Within DFT-PBEsol, a (110)-oriented surface of Pd₂In (space group C2/m, #12) (3.7 Å thick film) is found to have a calculated energy band gap of 0.00 eV.
A (110) thin film of YZr₂Ga (~8 Å thick, indexed on the ordered crystal's axes) was studied in DFT-r2SCAN, where its average DOS within approximately ±0.2 eV of the Fermi level equals 1.020 states/eV per atom.
Within DFT-HSE06, the (110) surface of WNi3Zn2 (space group P4/mmm) (5.6 Å film) is found to have an average DOS within approximately ±0.2 eV of the Fermi level of 0.458 states/eV per atom.
Ni6Cu2SnPb11 (space group Pm) was studied in DFT-PBEsol, where its V/N equals 21.0 A^3/atom.
A Fe-on-Ir substitution in Ba₂IrO₄ (space group I4/mmm, #139) (1 in every 5 substituted) was studied in DFT-PBEsol, where its average DOS within approximately ±0.4 eV of the Fermi level equals 0.434 states/eV per atom, its spin polarisation of the electronic states near the Fermi level equals -5.10 % and its maximum atom-resolved spin moment equals 3.635 μB.
Within DFT-r2SCAN, HfTa2MoC3 (space group R3m) is found to have an average DOS within approximately ±0.2 eV of the Fermi level of 0.170 states/eV per atom.
A (010)-oriented surface of MoPtPd (space group Imm2, #44) (9.8 Å thick film) was studied in r2SCAN+SOC, where its workfunction equals 4.75 eV.
A Cr-on-Sn substitution in 4H-tin disulfide (1 in every 8 substituted) was studied in rVV10 (remark: doubtful: the cell isn't fully relaxed), where its calculated HOMO-LUMO gap equals 0.000 eV.